{"compound": "O absorbed interstitially below the ferromagnetic Ni(111) surface", "system": "2 O adatoms per cell (4.2 nm⁻²), the most weakly bound one moved to its preferred subsurface site no deeper than 2.15 Å while the rest remain adsorbed", "method": "rev-vdW-DF2", "O vibrational frequency (lowest of three modes, frozen lattice) [cm-1]": 332, "middle of the three vibrational frequencies of O (host atoms fixed) [cm-1]": 461, "vibrational wavenumber of O in the frozen host (highest of its three modes) [cm-1]": 466}
{"compound": "the transition state for diffusion of O into the Al-terminated NiAl(100) surface", "system": "1.5 O atoms/nm², between its most stable site on the surface and that up to 2.15 Å deep", "method": "rev-vdW-DF2", "remark": "run without spin, though it may be magnetic", "smaller of the two oxygen normal-mode frequencies transverse to the reaction path with the host immobilized [cm-1]": 240, "frequency ν of the stiffer of the two O vibrations perpendicular to the diffusion path, host held fixed [cm-1]": 518}
{"compound": "subsurface interstitial O under the Si/Ti-terminated TiSi(210) surface", "system": "axes b < c < a, the most weakly bound atom of an adsorbed layer of 5.1 O atoms/nm² (5 per cell), with the others left on the surface, most stable site up to 2.15 Å deep", "method": "rev-vdW-DF2", "O vibrational frequency (lowest of three modes, frozen lattice) [cm-1]": 390, "middle of the three vibrational frequencies of O (host atoms fixed) [cm-1]": 444, "vibrational wavenumber of O in the frozen host (highest of its three modes) [cm-1]": 520}